DFT results

transition-state theory on rev-vdW-DF2//r2SCAN+rVV10 predicts that the reaction O-H* + MoCl5 → O-MoCl4* + HCl at a full inhibitor layer of bis(dimethylamino)dimethylsilane (bound by SiMe2(NMe2)2 + H* → SiC4H12N* + C2H7N; 1.7 per nm²), less one molecule per cell, on amorphous HfO2 with 6.7 OH per nm² (1.19 nm² cell, gas at 10 Pa) (remark: not checked against measurements; an unconfirmed saddle; one patch of a glass that a learned potential made; with estimated vibrations) has a log10 of the reverse rate constant in s⁻¹ (400 °C) of 10.2 and a log10 of the reaction probability per collision (400 °C) of 0.0.